First-principles data

[DFT-PBEsol] tetragonal BaZnBiF [P4/nmm, #129]: formation energy = -1.72 eV per atom